formula & system & theory & remark & Cu-O bond length in the transition state (breaking bond) [Å] & magnitude of the imaginary frequency at the transition state in the rigid-slab approximation [1/cm] & zero-point energy correction to the forward activation energy [eV] \\
\hline
the reaction Cu(acac)2* → Cu(acac)* + acac* on Al-terminated θ-CuAl2(001) precovered with 3.8 CH3 per nm² & 1.83 nm² cell, acac: acetylacetonate & rev-vdW-DF2 & the surface itself rearranges; the search may have missed a lower arrangement of the layer & 3.41 & 46 & -0.01 \\